Calculated properties

Within AM05, Ba$_{2}$Zn$_{4}$AlGaSn$_{2}$ (space group No. 38) (remark: doubtful) is found to have a D(E) averaged from about 0.2 eV below to about 0.2 eV above E$_{F}$ of 0.381 states/eV per atom.

Ca$_{2}$Pd$_{2}$Ag (space group No. 12) was studied in PBEsol, where its mean atomic volume equals 21 Å3/atom.

Within HSE06, MnPtCu$_{2}$ (space group No. 139) is found to have a D(E) averaged from about 0.2 eV below to about 0.2 eV above E$_{F}$ of 0.269 states/eV per atom, a spin polarization near E$_{F}$ of -24.64 % and a maximum atom-resolved spin moment of 4.370 Bohr magnetons.

CaZrPbO$_{5}$ (space group No. 2) was studied in LDA, where its formation energy per atom equals -2.6 eV/atom.

CuSnF$_{6}$ (space group No. 2) (-3% strain applied along the [010] axis) was studied in r²SCAN, where its calculated band gap E$_{g}$ equals 1.0 eV.

LaFeGa$_{5}$ (space group No. 123) was studied in r2SCAN+rVV10 (remark: not the ground state; doubtful), where its mean atomic volume equals 18 Å3/atom.

Within MS1, Ga$_{2}$Se$_{2}$Te (space group No. 109) ((100) in-plane biaxial strain of +4.5%, no out-of-plane cell relaxation) is found to have a calculated min. direct gap of 1.634 eV.

BaAl$_{2}$SiSe$_{6}$ (space group No. 1) (under biaxial strain of +1.2% in the (010) plane) was studied in r²SCAN (remark: without LO-TO splitting), where its highest Γ-point phonon frequency equals 437 cm⁻¹.

Sc$_{6}$P$_{3}$TeSe$_{2}$ (space group No. 12) was studied in r²SCAN, where its mean bond length between the P site and its 6 nearest neighbours equals 2.622 Å.

Within r2SCAN+rVV10, MgMn$_{2}$Au$_{3}$ (space group No. 123) (remark: not the ground state) is found to have a magnetization M of 1.4 μ_B/atom.

Within r²SCAN, GaAlP$_{2}$ (space group No. 160) (remark: without LO-TO splitting) is found to have a highest Γ-point phonon frequency of 443 cm⁻¹.

La$_{6}$Cu$_{3}$Ni (space group No. 38) (+1% strain applied along the [010] axis) was studied in HSE12s+SOC, where its D(E) averaged from about 0.2 eV below to about 0.2 eV above E$_{F}$ equals 0.905 states/eV per atom, its ΔE vs. the undeformed cell equals 0.398 meV/atom and its uniaxial stress σ (positive in tension) equals 0.482 GPa.

Within RS-DDH, YSc$_{2}$AlN$_{4}$ (space group No. 6) is found to have a calculated min. direct gap of 3.305 eV.

RbIO$_{3}$ (space group No. 31) (constrained to the CsIO$_{3}$ lattice) was studied in r²SCAN, where its lowest ω$_{opt}$(Γ) (< 0 if imaginary) equals -32.41 cm⁻¹.

ScPtCd (space group No. 107) was studied in rev-vdW-DF2, where its D(E) averaged from about 0.2 eV below to about 0.2 eV above E$_{F}$ equals 0.326 states/eV per atom and its mean Fermi speed equals 5.417 10⁵ m/s.

Within r²SCAN, Nb$_{10}$SnPb (space group No. 12) (-1.5% strain applied along the [100] axis) is found to have a mean atomic volume of 19 Å3/atom.

Within r²SCAN, NbPd2 (space group Immm) (-3% biaxial strain in the (100) plane) is found to have a mean atomic volume of 15 Å3/atom.

Cu3Au-type PtCu$_{3}$ was studied in HSEsol, where its D(E) averaged from about 0.4 eV below to about 0.4 eV above E$_{F}$ equals 0.252 states/eV per atom.

Sr$_{2}$CoAuP (space group No. 123) was studied in PET-OMat-S (machine-learned potential) (remark: without LO-TO splitting), where its highest Γ-point phonon frequency equals 583 cm⁻¹.

BaCaLi$_{2}$P$_{2}$ (space group No. 164) was studied in PBEsol, where its harmonic average of the effective mass of holes over crystal directions equals 0.220 m₀, its G$_{VRH}$ equals 35.58 GPa, its Young's modulus (Voigt–Reuss–Hill average) equals 85.65 GPa, its elastic constant C$_{11}$ equals 102.9 GPa and its elastic constant C$_{12}$ equals 21.50 GPa.

Within r²SCAN, IrNiSb (space group No. 129) is found to have a mean atomic volume of 15 Å3/atom.

ZrSn$_{3}$O$_{8}$ (space group No. 8) was studied in HSE06, where its mean atomic volume equals 14 Å3/atom.

Within RS-DDH, O1-NiO$_{2}$ (space group No. 164) ([11$\bar{2}$0], [0001] shear strain component = +3%) is found to have a calculated min. direct gap of 2.518 eV.

Sc$_{2}$WN$_{4}$ (space group No. 70) was studied in r2SCAN+D3(BJ), where its mean atomic volume equals 13 Å3/atom.